First-principles data

Q: What does HSE06 give for RbNaCuP (P2$_1$/m)?
A: The atomic volume is 26.6 Å³ per atom.

Q: What does r2SCAN+D3(BJ) give for In$_2$Al$_3$GaSe$_6$ (Cm)?
A: The atomic volume is 26.5 Å³ per atom.

Task: estimate the PBEsol result for Ag6SbAsO8 (P23).
Answer: atomic volume 14.5 Å³ per atom

Task: estimate the PET-OMat-S (machine-learned potential) result for Zn4HgSeTe4 (Cm).
Answer: atomic volume 29.7 Å³ per atom

Task: estimate the PBEsol result for In$_2$AlGa$_3$P$_6$ (Cm).
Answer: atomic volume 22.0 Å³ per atom

Q: What does r2SCAN give for Sr$_3$MgC$_8$ (Cm)?
A: The atomic volume is 17.7 Å³ per atom.

Q: What does HSE06 give for NbCrB$_8$ (C2/m)?
A: The atomic volume is 8.2 Å³ per atom.

Q: What does MACE-MPA-0 (machine-learned potential) give for Ti$_4$CrPd$_3$ (P4/mmm)?
A: The atomic volume is 15.2 Å³ per atom.